{"formula": "YAgS2", "sg": "No. 10", "xc": "r2SCAN", "mean interatomic distance between silver and its 5 nearest neighbouring atoms [Å]": 2.713}